At the r²SCAN+rVV10 level, AgGaS2 (Pna2_1) shows a formation energy from the elements of -0.62 eV atom⁻¹. When AgGaS2 (I-42d) is measured, the formation enthalpy is -302.8 kJ/mol (298 K, EMF).
At the r2SCAN meta-GGA level, MgRe2N4 (Pbcn) shows a K_0 of 200 GPa.